Simulation summary

the Σ3 (11-1)/(-1-15)[1-10] asymmetric tilt grain boundary in CsCl-type RuAl
functional: r2SCAN
d_min(Al-Al): 2.70 angstrom
min. Al-Ru interatomic distance, d_min: 2.47 angstrom
d_min(Ru-Ru): 2.31 angstrom

Σ3 (110) twist grain boundary in fcc Al
functional: r2SCAN
d_min(Al-Al): 2.66 angstrom

(01-12) twin boundary in corundum Al2O3
functional: r2SCAN
nearest-neighbour Al–Al distance: 2.65 angstrom
minimum interatomic distance between Al and O: 1.85 angstrom
nearest-neighbour O–O distance: 2.49 angstrom

Σ9 (111)/(-1-15)[1-10] asymmetric tilt grain boundary in CsCl-type NiAl
functional: r2SCAN
d_min(Al-Al): 2.62 angstrom
min. Al-Ni interatomic distance, d_min: 2.25 angstrom
d_min(Ni-Ni): 2.41 angstrom

Hf₂Al₃ [Fdd2, orthorhombic]
functional: rev-vdW-DF2
nearest-neighbor Al-Al distance: 2.654 angstrom
closest Al-Hf contact: 2.827 angstrom
nearest-neighbor Hf-Hf distance: 3.350 angstrom

Σ11 (332)[1-10] symmetric tilt grain boundary in CsCl-type RhAl
functional: r2SCAN
d_min(Al-Al): 2.55 angstrom
min. Al-Rh interatomic distance, d_min: 2.45 angstrom
d_min(Rh-Rh): 2.92 angstrom

the (211) twin boundary in θ-CuAl2
functional: r2SCAN
remark: may include another fault beside the boundary
d_min(Al-Al): 2.63 angstrom
min. Al-Cu interatomic distance, d_min: 2.45 angstrom
d_min(Cu-Cu): 2.38 angstrom

Σ17 (410)[001] symmetric tilt grain boundary in L12 Al3Sc
functional: r2SCAN
d_min(Al-Al): 2.55 angstrom
min. Al-Sc interatomic distance, d_min: 2.78 angstrom
d_min(Sc-Sc): 3.55 angstrom

Cu2Al3 [P-3m1]
functional: rev-vdW-DF2
nearest-neighbor Al-Al distance: 2.818 angstrom
closest Al-Cu contact: 2.456 angstrom
nearest-neighbor Cu-Cu distance: 2.888 angstrom

MoAl₄ [Cm, monoclinic]
functional: rev-vdW-DF2
nearest-neighbor Al-Al distance: 2.634 angstrom
closest Al-Mo contact: 2.538 angstrom
nearest-neighbor Mo-Mo distance: 3.362 angstrom

Σ37 (743)[-111] symmetric tilt grain boundary in CsCl-type IrAl
functional: r2SCAN
remark: may depend on the cell's size
d_min(Al-Al): 2.61 angstrom
min. Al-Ir interatomic distance, d_min: 2.43 angstrom
d_min(Ir-Ir): 2.67 angstrom

CrB-type ZrAl
functional: rev-vdW-DF2
nearest-neighbor Al-Al distance: 2.646 angstrom
closest Al-Zr contact: 2.883 angstrom
nearest-neighbor Zr-Zr distance: 3.347 angstrom

D023 hafnium trialuminide
functional: rev-vdW-DF2
nearest-neighbor Al-Al distance: 2.819 angstrom
closest Al-Hf contact: 2.820 angstrom

B2 ScAl
functional: rev-vdW-DF2
nearest-neighbor Al-Al distance: 3.363 angstrom
closest Al-Sc contact: 2.912 angstrom
nearest-neighbor Sc-Sc distance: 3.363 angstrom

PtAl2 [Fm-3m], fluorite-type structure, in tension along [100], other stresses relaxed
functional: r2SCAN
remark: past the first instability in r2SCAN
shortest Al–Al bond length at peak stress among bonds present in the unstrained crystal: 2.58 angstrom
maximum Al-Al distance at maximum stress among pairs that are neighbors at zero strain: 4.57 angstrom
shortest interatomic distance d(Pt–Al) at the highest stress for pairs that were neighbours before straining: 2.93 angstrom
max. Pt-Al interatomic distance at max. stress (zero-strain neighbor list): 2.93 angstrom

Pd2Al [Pnma]
functional: rev-vdW-DF2
nearest-neighbor Al-Al distance: 3.391 angstrom
closest Al-Pd contact: 2.556 angstrom
nearest-neighbor Pd-Pd distance: 2.792 angstrom